PtCo5 in P-62m by PET-OMat-S (machine-learned potential) => elastic constant C44 79.46 GPa, Poisson's ratio (Hill average) 0.251, longitudinal speed of sound in a polycrystal 4.817 km/s, transverse speed of sound in a polycrystal 2.777 km/s, elastic Debye temperature 404.2 K
Ti3VN4 in Cmmm, orthorhombic, -0.75% biaxial strain in the (001) plane by r2SCAN meta-GGA => volume 9.2 Å³/atom
Cd2ZnWO6 in P21/c, monoclinic, +1.5% shear strain between [001] and [010] by DFT (PBEsol) => hole mass (harmonic mean over directions) 0.686 m_e, energy relative to the unstrained cell 0.459 meV/atom, shear stress 0.858 GPa
Al5Sb3Te3 in Pmm2, orthorhombic by PET-OMat-S+D3(BJ) (machine-learned potential) => volume 30.2 Å³/atom
Sc2Zr2O7 in Fd-3m, cubic by SevenNet-l3i5 (machine-learned potential) => bulk modulus 159 GPa
CsErS2 in R-3m, rhombohedral by DFT (PBEsol) => volume 27.7 Å³/atom
Nb2MoRu in Fm-3m, cubic by PET-OMat-S (machine-learned potential) => bulk modulus 225 GPa
Ge2Sn3C3 in Pm, monoclinic by r2SCAN meta-GGA => density of states within about 0.2 eV of the Fermi level 0.043 states/eV per atom
FePd2Ni in P2/m, at 12 GPa by r2SCAN+SOC => density of states within about 0.2 eV of the Fermi level 0.722 states/eV per atom, largest spin moment on one atom 3.225 μB, largest orbital moment on one atom, in size 0.048 μB
MnFe6Co in P4/mmm, tetragonal by MEAM (force field) => bulk modulus 179 GPa
Mg3Y3PtCoAl in P-6, hexagonal by MACE-MPA-0 (machine-learned potential) => shear modulus (Hill average) 21.71 GPa, Young's modulus (Hill average) 58.17 GPa, elastic constant C11 85.06 GPa, elastic constant C12 34.34 GPa, elastic constant C13 60.32 GPa, elastic constant C33 71.44 GPa
AuGaS2 in I-42d, tetragonal by DFT-LDA => lowest optical phonon at the zone centre (negative if imaginary) -29.89 cm⁻¹